Computed values

Task: estimate the DFT-LDA result for WRu$_{3}$(0001) surface (P6$_{3}$/mmc) (t$_{film}$ = 6.5 Å).
Answer: D(E) averaged from about 0.2 eV below to about 0.2 eV above E$_{F}$ 1.069 states/eV per atom

Task: estimate the GGA-PBE result for Re$_{2}$C (P6$_{3}$/mmc).
Answer: D(E) averaged from about 0.2 eV below to about 0.2 eV above E$_{F}$ 0.237 states/eV per atom

Task: estimate the r²SCAN result for Sc$_{2}$Ni$_{2}$Sn(100) surface (P4/mbm) (t$_{film}$ = 10.5 Å).
Answer: D(E) averaged from about 0.2 eV below to about 0.2 eV above E$_{F}$ 0.494 states/eV per atom

Q: What does SCAN give for TiSi2-type TiGe$_{2}$(010) surface (t$_{film}$ = 10.7 Å)?
A: The D(E) averaged from about 0.2 eV below to about 0.2 eV above E$_{F}$ is 0.485 states/eV per atom.